Calculations on InGaAs2O8 (Immm) with DFT-LDA yield a bulk modulus of 210 GPa.

With SevenNet-l3i5+D3(BJ) (machine-learned potential), we obtain for Ga2SnSi3O11 (P1) a bulk modulus of 47 GPa.

With SevenNet-0 (machine-learned potential), we obtain for Zr3Ti3MgSe2 (P-62m) a bulk modulus of 103 GPa.

Calculations on Ba3Sr2N2S2 (Cm) with HSE yield a bulk modulus of 41 GPa.

With GGA-PBEsol, we obtain for La3LuS4 (Cmmm) a bulk modulus of 94 GPa.

Calculations on K2AlTlTe4 (I-42m) with DFT-LDA yield a bulk modulus of 24 GPa.

With SevenNet-l3i5 (machine-learned potential), we obtain for TaRuIrCu (Pmmm) (remark: doubtful: it relaxed to a cell whose proportions differ from the given one's by over 8%) a bulk modulus of 274 GPa.

Calculations on GaAl2NAs2 (Imm2) with PET-OMAD-S (machine-learned potential) yield a bulk modulus of 86 GPa.

With GGA-PBEsol, we obtain for ordered CdTe0.75Se0.25 (P-43m) a bulk modulus of 44 GPa.

Calculations on Hg7Se6Te (R3m) with MACE-MPA-0 (machine-learned potential) yield a bulk modulus of 39 GPa.

With HSE12s, we obtain for Ta3In (P4/mmm) a bulk modulus of 173 GPa.

Calculations on CaAlGeH (P3m1) with GGA-PBEsol yield a bulk modulus of 55 GPa.

With GGA-PBEsol, we obtain for Sc4Sb3S (Cmmm) a bulk modulus of 78 GPa.

Calculations on Al3AsSb2 (I-4m2) with PET-OMAD-S+D3(BJ) (machine-learned potential) yield a bulk modulus of 60 GPa.

Calculations on La3Y3Zn3AlGa2 (Imm2) with GGA-PBEsol yield a bulk modulus of 61 GPa.

Calculations on TiSnSe4 (C2/m) with rVV10 yield a bulk modulus of 37 GPa.